DFT results

PBEsol run on V2Mn3CoSn2 in R3m finished: a-axis length = 4.187 Å, c-axis lattice parameter = 20.48 Å, density = 9.021 g/cm3, average nearest-neighbor distance ⟨d_NN⟩ = 2.525 Å